Simulation summary

We ran HSE06 on r2SCAN geometries on P63mc 4H-SiC with 1.56% substitution of Si by Be (7.6×10²⁰ cm⁻³) (neutral dopant in a periodic supercell, hexagonal site with 4 C neighbors, undoped r2SCAN lattice parameters, 3m site symmetry, without SOC) (remark: not checked against measurements; another form is close in energy, and other methods may prefer it; its carriers are neither clearly free nor bound; the valence band edge is ill-defined) and found that its calculated average energy of the next-to-lowest minority-spin dopant-induced band in the gap, from the valence band edge is 0.65 eV, its calculated E<sub>bottom</sub> of the second-lowest minority-spin in-gap impurity band measured from the VBM is 0.63 eV, its calculated top of the second-lowest minority-spin impurity band in the band gap, measured from the valence-band maximum is 0.72 eV, its occupancy of the second-lowest minority-spin band of impurity states in the forbidden gap is 0.0 %, its percentage of the second-lowest minority-spin in-gap impurity band on Be is 9 % and its weight of the second-lowest minority-spin in-gap impurity band on the atoms neighboring Be is 39 %.

We ran HSE06 on r2SCAN geometries on 3C-SiC:Mg (F-43m, [Mg] = 3.0×10²¹ cm⁻³, 6.25% of Si sites) (neutral dopants in a periodic supercell, undoped r2SCAN lattice parameters, without SOC) (remark: not checked against measurements; its carriers are neither clearly free nor bound; the valence band edge is ill-defined) and found that its calculated average energy of the next-to-lowest minority-spin dopant-induced band in the gap, from the valence band edge is 0.87 eV, its calculated E<sub>bottom</sub> of the second-lowest minority-spin in-gap impurity band measured from the VBM is 0.71 eV, its calculated top of the second-lowest minority-spin impurity band in the band gap, measured from the valence-band maximum is 1.10 eV, its occupancy of the second-lowest minority-spin band of impurity states in the forbidden gap is 3 %, its percentage of the second-lowest minority-spin in-gap impurity band on Mg is 6 % and its weight of the second-lowest minority-spin in-gap impurity band on the atoms neighboring Mg is 48 %.

When 3C-SiC (space group F-43m) with 1.56% of the C atoms replaced by Tl (7.6×10²⁰ cm⁻³) (neutral dopants in a periodic supercell, undoped r2SCAN lattice parameters, without SOC) is calculated with DFT (r2SCAN) (remark: not checked against measurements; its carriers are neither clearly free nor bound), the calculated average energy of the next-to-lowest minority-spin dopant-induced band in the gap, from the valence band edge is 1.78 eV, the calculated E<sub>bottom</sub> of the second-lowest minority-spin in-gap impurity band measured from the VBM is 1.64 eV, the calculated top of the second-lowest minority-spin impurity band in the band gap, measured from the valence-band maximum is 1.95 eV, the occupancy of the second-lowest minority-spin band of impurity states in the forbidden gap is 63 %, the percentage of the second-lowest minority-spin in-gap impurity band on Tl is 30 % and the weight of the second-lowest minority-spin in-gap impurity band on the atoms neighboring Tl is 24 %.

We ran HSE06 on r2SCAN geometries on 3C-SiC:Be (F-43m, [Be] = 1.5×10²¹ cm⁻³, 3.12% of C sites) (neutral dopant in a -42m configuration, repeated periodically, cell clamped at the dopant-free r2SCAN lattice, SO coupling ignored) (remark: not checked against measurements; another form is close in energy, and other methods may prefer it; the valence band edge is ill-defined) and found that its calculated average energy of the next-to-lowest minority-spin dopant-induced band in the gap, from the valence band edge is 1.92 eV, its calculated E<sub>bottom</sub> of the second-lowest minority-spin in-gap impurity band measured from the VBM is 1.75 eV, its calculated top of the second-lowest minority-spin impurity band in the band gap, measured from the valence-band maximum is 2.30 eV, its occupancy of the second-lowest minority-spin band of impurity states in the forbidden gap is 0.0 %, its percentage of the second-lowest minority-spin in-gap impurity band on Be is 26 % and its weight of the second-lowest minority-spin in-gap impurity band on the atoms neighboring Be is 33 %.

When Si (Fd-3m) with Mg on 3.12% of the Si sites (1.5×10²¹ cm⁻³) (periodic array of neutral dopants, at the undoped r2SCAN lattice, no spin-orbit coupling) is calculated with HSE06 on r2SCAN geometries (remark: not checked against measurements; its carriers are neither clearly free nor bound; the valence band edge is ill-defined), the calculated average energy of the next-to-lowest minority-spin dopant-induced band in the gap, from the valence band edge is 0.47 eV, the calculated E<sub>bottom</sub> of the second-lowest minority-spin in-gap impurity band measured from the VBM is 0.27 eV, the calculated top of the second-lowest minority-spin impurity band in the band gap, measured from the valence-band maximum is 0.90 eV, the occupancy of the second-lowest minority-spin band of impurity states in the forbidden gap is 13 %, the percentage of the second-lowest minority-spin in-gap impurity band on Mg is 7 % and the weight of the second-lowest minority-spin in-gap impurity band on the atoms neighboring Mg is 42 %.